## Ca2ZnAl in P4/mmm
r²SCAN results
ρ × λ (worst axis): 16.4 ×10⁻¹⁶ Ω m²